Calculated properties

Crystal  Space group  System  Theory  Result  measured
C2O2N2S2  P21212  -  r2SCAN+D4  density 1.66 g/cm³; energy above competing phases 373 meV/atom  -
beta-TaON  -  -  PBEsol, fully quasi-harmonic  mean linear thermal expansion at 300 K in the full quasi-harmonic approximation by PBEsol 4.4 10⁻⁶/K  -
potassium iron copper arsenide (KFeCuAs2)  I-4m2  -  r2SCAN  density 4.81 g/cm³; cohesive energy 3.37 eV/atom; states at Fermi level 0.444 per eV per atom  -
CsCuFeF6  C2/c  -  r2SCAN+U  calculated least direct gap 1.08 eV  -
Pd2InGa intermetallic  Fm-3m  -  r2SCAN  formation energy -0.52 eV/atom  -
sodium calcium zinc arsenide (Na2CaZn3As4)  P21/m  -  r2SCAN+rVV10  net magnetic moment 0.00 μB/atom  -
Ba2InBS5  Cm  -  r2SCAN  volume 26.6 Å³/atom  -
manganese palladium arsenide (MnPdAs)  P4/nmm  transition: Curie  PBE force theorem, Monte Carlo  Curie temperature by the force theorem 360 K  MnPdAs (Fe2P type, P-62m): Curie temperature = 210 K (canted ferromagnet)
Pd2ZrSn  Fm-3m  -  r2SCAN  formation energy -0.75 eV/atom  -
cubic antiperovskite K3OI  -  -  r2SCAN+rVV10  net magnetic moment 0.00 μB/atom  -
Li2VTe2O9  P-1  -  r2SCAN+U  density 4.70 g/cm³  -
rhombohedral LaAlO3  R-3c  -  G0W0 from r2SCAN  calculated excess of the least direct gap over the band gap by G0W0, before the exciton 0.11 eV  -